Computed values

Formula  Space group  Functional  Result
RbFeO2  Pbca  hybrid DFT (HSE06)  computed minimum direct energy gap 4.76 eV
Na4Ge2Te5  P-1  r²SCAN+rVV10  computed minimum direct energy gap 1.31 eV; computed energy gap including spin-orbit interaction 1.22 eV
V3Mo(PO4)6  P1  hybrid DFT (HSE06)  computed minimum direct energy gap 0.76 eV
CsKMoO4  P21/m  hybrid DFT (HSE06)  computed minimum direct energy gap 6.15 eV; computed energy gap including spin-orbit interaction 6.15 eV
monoclinic CsAlTe2  C2/c  hybrid DFT (HSE06)  computed minimum direct energy gap 3.08 eV; computed energy gap including spin-orbit interaction 2.76 eV; computed lowest direct energy gap with spin–orbit effects 3.01 eV
tetragonal NiAlCrO4  P4_1  r²SCAN+U  computed minimum direct energy gap 2.73 eV
tetragonal Sr2HTeF  I-4m2  DFT (r2SCAN)  computed minimum direct energy gap 2.56 eV; computed energy gap including spin-orbit interaction 2.30 eV
Sr2SnBiAs  P21/m  r²SCAN+rVV10  computed minimum direct energy gap 0.65 eV; computed energy gap including spin-orbit interaction 0.12 eV
orthorhombic C10H10AgClN4O4S  P2_12_12  hybrid DFT (HSE06)  computed minimum direct energy gap 4.04 eV; computed energy gap including spin-orbit interaction 3.94 eV
monoclinic Rb5SbO5  C2  hybrid DFT (HSE06)  computed minimum direct energy gap 2.94 eV; computed energy gap including spin-orbit interaction 2.75 eV; computed lowest direct energy gap with spin–orbit effects 2.94 eV
rhombohedral Y3ZrO6  R-3  hybrid DFT (HSE06)  computed minimum direct energy gap 1.08 eV; computed energy gap including spin-orbit interaction 0.45 eV
rhombohedral NaPb2InCl6  R3  hybrid DFT (HSE06)  computed minimum direct energy gap 3.46 eV; computed energy gap including spin-orbit interaction 2.86 eV; computed lowest direct energy gap with spin–orbit effects 3.05 eV
Ba2B2O5  P21/c  hybrid DFT (HSE06)  computed minimum direct energy gap 5.53 eV; computed energy gap including spin-orbit interaction 5.51 eV
monoclinic Fr2OsO2F4  C2/m  hybrid DFT (HSE06)  computed minimum direct energy gap 3.16 eV; computed energy gap including spin-orbit interaction 3.13 eV; computed lowest direct energy gap with spin–orbit effects 3.15 eV
triclinic Ag2PbP2O7  P-1  hybrid DFT (HSE06)  computed minimum direct energy gap 4.16 eV; computed energy gap including spin-orbit interaction 3.94 eV; computed lowest direct energy gap with spin–orbit effects 4.10 eV
triclinic C12H10Cl2CsN2O4  P-1  hybrid DFT (HSE06)  computed minimum direct energy gap 0.77 eV; computed energy gap including spin-orbit interaction 0.77 eV
orthorhombic RbCoPaS3  Cmcm  hybrid DFT (HSE06)  computed minimum direct energy gap 1.13 eV
orthorhombic Ba3GeSe5  Pnma  hybrid DFT (HSE06)  computed minimum direct energy gap 2.42 eV; computed energy gap including spin-orbit interaction 2.28 eV
monoclinic MgMnCl6  C2  hybrid DFT (HSE06)  computed minimum direct energy gap 2.30 eV
trigonal In2TeO6  P321  GW (G0W0@r²SCAN)  computed minimum direct energy gap 3.61 eV; Z_VBM 0.77; quasiparticle renormalization factor Z at the CBM 0.84; computed energy gap including spin-orbit interaction 3.61 eV; computed lowest direct energy gap with spin–orbit effects 3.61 eV
orthorhombic MgCdSnO4  Imma  hybrid DFT (HSE06)  computed minimum direct energy gap 3.26 eV; computed energy gap including spin-orbit interaction 3.23 eV; computed lowest direct energy gap with spin–orbit effects 3.26 eV
BaGeN2  I-42d  DFT (r2SCAN)  computed minimum direct energy gap 3.24 eV
NH4AlBP2O8(OH)  P21/c  hybrid DFT (HSE06)  computed minimum direct energy gap 7.30 eV; computed energy gap including spin-orbit interaction 7.30 eV
CaSbF5  Pbcm  DFT (r2SCAN)  computed minimum direct energy gap 5.38 eV; computed energy gap including spin-orbit interaction 5.23 eV
Cd3SeF4  Cc  hybrid DFT (HSE06)  computed minimum direct energy gap 2.96 eV; computed energy gap including spin-orbit interaction 2.84 eV
triclinic C14H30N4O10  P-1  hybrid DFT (HSE06)  computed minimum direct energy gap 4.49 eV; computed energy gap including spin-orbit interaction 4.49 eV
tetragonal Sr2MnHfO6  P4/mmm  hybrid DFT (HSE06)  computed minimum direct energy gap 1.42 eV; computed energy gap including spin-orbit interaction 1.42 eV
FrCuInF6  Imma  hybrid DFT (HSE06)  computed minimum direct energy gap 4.52 eV; computed energy gap including spin-orbit interaction 4.44 eV
KNa5P2  Immm  hybrid DFT (HSE06)  computed minimum direct energy gap 0.50 eV; computed energy gap including spin-orbit interaction 0.50 eV
C24H26Cl2CoN4O16  P-1  hybrid DFT (HSE06)  computed minimum direct energy gap 2.85 eV
cubic Rb2LiCeI6  Fm-3m  hybrid DFT (HSE06)  computed minimum direct energy gap 4.04 eV
Si5O(PO4)6  R-3  hybrid DFT (HSE06)  computed minimum direct energy gap 7.85 eV; computed energy gap including spin-orbit interaction 7.85 eV